Calculated properties

crystal & space group & method & result \\
\hline
SbI3F6 & No. 5 & optB86b-vdW & interchain binding energy 92 meV/Å; energy of the isolated chain relative to the most stable bulk phase 157 meV/Å \\
IrO7N2 & No. 15 & r2SCAN+rVV10 & interchain binding energy 116 meV/Å \\